Task: estimate the r2SCAN result for V<sub>4</sub>Ga<sub>2</sub>CN [P-3m1, #164].
Answer: volume per atom 12 Å³/atom

Q: What does HSE06 give for keutschite (AgCu<sub>2</sub>AsS<sub>4</sub>)?
A: The volume per atom is 20 Å³/atom.

Q: What does a hydrogen-like model (on r²SCAN's band mass) give for the H<sub>i</sub> defect in ordered Mg<sub>0.25</sub>Cd<sub>0.75</sub>O [P-43m, #215] (remark: a hydrogen-like estimate)?
A: The donor ionisation energy (E<sub>C</sub> − E<sub>D</sub>) is 0.03 eV and the depth of the defect's deepest level from the nearer band edge is 0.03 eV.

Task: estimate the r2SCAN result for the (0001) facet of Zr<sub>3</sub>Ti<sub>2</sub>Ga<sub>3</sub> [P6<sub>3</sub>/mcm, #193].
Answer: H adsorption energy (r2SCAN) -1.355 eV

Q: What does r2SCAN give for Cs<sub>3</sub>Ca<sub>2</sub>Br<sub>7</sub> [I4/mmm, #139]?
A: The net spin moment is 0.0 μB per atom.

Task: estimate the r²SCAN+rVV10 result for K<sub>2</sub>BaBr<sub>6</sub> [P-1, #2].
Answer: rigidity modulus 8 GPa and elastic modulus 21 GPa

Task: estimate the r2SCAN result for an isolated Sn solute atom in MnCoGe<sub>4</sub> [I4/m, #87].
Answer: enthalpy of solution of Sn 0.30 eV, dissolution energy of tin at saturation 0.30 eV and volume change per Sn solute atom 7.5 Å3

Q: What does r²SCAN+rVV10 give for the (01-18) facet of Ca<sub>3</sub>PbSe<sub>4</sub> [R-3m, #166] (remark: about 0.6 eV more on a face of like energy)?
A: The semi-local DFT ionization potential (IP) is 4.51 eV and the E<sub>vac</sub> − E<sub>CBM</sub> (semilocal DFT) is 2.23 eV.

Task: estimate the r²SCAN+rVV10 result for the (210) surface of ZrTiAs [Pnma].
Answer: work function φ 3.7 eV

Task: estimate the r²SCAN+rVV10 result for Cu<sub>2</sub>TiSe<sub>3</sub> [C2/m, #12].
Answer: ρ<sub>calc</sub> 5.97 g cm⁻³, energy relative to competing phases -11 meV/atom and cohesive energy per atom 4.31 eV/atom

Q: What does r2SCAN give for Mn<sub>5</sub>B<sub>3</sub> [I4/mcm, #140]?
A: The ρ<sub>calc</sub> is 7.00 g cm⁻³, the energy relative to competing phases is 42 meV/atom, the cohesive energy per atom is 4.65 eV/atom and the N(E<sub>F</sub>) is 0.39 per eV per atom.

Q: What does r2SCAN give for HfSe<sub>2</sub>S [P2<sub>1</sub>/m, #11]?
A: The ρ<sub>calc</sub> is 6.62 g cm⁻³, the energy relative to competing phases is 3 meV/atom and the cohesive energy per atom is 4.87 eV/atom.

Q: What does G0W0 with spin-orbit coupling give for K<sub>2</sub>PbCl<sub>4</sub> (potassium tetrachloroplumbate(II)) [Pbam, #55]?
A: The computed bandgap energy is 5.3 eV.

Task: estimate the r2SCAN result for the (100) facet of ordered Mg<sub>1.5</sub>Zn<sub>1.5</sub>Ga<sub>4</sub> [Immm, #71].
Answer: surface energy γ 0.7 J/m^2

Task: estimate the r2SCAN result for MgScCrS<sub>4</sub> [Imma, #74].
Answer: bulk modulus K 80 GPa

Q: What does G0W0@r²SCAN, with the vacuum from r²SCAN give for the (0001) facet of Y<sub>6</sub>TeO<sub>12</sub> [R-3, #148]?
A: The depth of the G0W0 quasiparticle conduction band edge below the vacuum level is 2.36 eV and the E<sub>vac</sub> − E<sub>VBM</sub> (G0W0, lowest-energy surface) is 7.85 eV.

Q: What does r2SCAN give for SrAl<sub>2</sub>Ge<sub>2</sub>O<sub>8</sub> [C2/c, #15]?
A: The ρ<sub>calc</sub> is 3.66 g cm⁻³ and the cohesive energy per atom is 5.70 eV/atom.

Q: What does the study of doping limits (r²SCAN+rVV10, against HSE06's band edges) give for K<sub>2</sub>SnSb<sub>2</sub>Se<sub>6</sub> [P-3, #147]?
A: The n-type doping limit below the conduction band minimum is -0.018 eV.

Task: estimate the r²SCAN with spin-orbit coupling result for BiInTe [Pnma, #62].
Answer: energy gap at the r²SCAN level with spin–orbit interaction 0.44 eV

Q: What does r²SCAN+rVV10 give for PbIBr (lead bromide iodide) [Pnma, #62]?
A: The net spin moment is 0.0 μB per atom.

Q: What does r²SCAN+rVV10 give for the (10-10) surface of cinnabar-type HgSe [P3221]?
A: The ionization energy is 5.7 eV.
Experiment gives HgSe (F-43m) an ionisation energy of 5.8 eV (photoelectric threshold).

Q: What does HSE06 give for La<sub>15</sub>ScSi<sub>24</sub>O<sub>72</sub> [P1, #1]?
A: The computed bandgap energy is 6.1 eV.

Q: What does HSE06 give for YSbSe3 [P21/m]?
A: The computed bandgap energy is 1.4 eV.

Task: estimate the r2SCAN result for Wadsley–Roth Nb<sub>9</sub>VO<sub>25</sub>.
Answer: ρ<sub>calc</sub> 4.49 g cm⁻³, energy relative to competing phases -8 meV/atom and cohesive energy per atom 6.68 eV/atom